[DFT-r2SCAN] Ir3NiSr2Ge4 in P-4m2, No. 115: enthalpy of formation = -0.59 eV atom⁻¹
[r2SCAN+rVV10] Hg2SiS4 in I-42m, No. 121: enthalpy of formation = -0.45 eV atom⁻¹